Simulation summary

OH-terminated α-cristobalite SiO2(101) with 4.9 single Si-OH groups per nm², band of the O-H stretch of weakly hydrogen-bonded OH bonded to Si (the lower in wavenumber of 2 such; one mode per cell) at the reacting site before the step O-HfBr3* + NH3 → O-HfBr2(NH2)* + HBr (earlier: HfBr4 binds at O-H and loses Br as HBr), simulation cell of 1.6 nm² by rev-vdW-DF2 => mean length of the stretching bonds 0.981 Å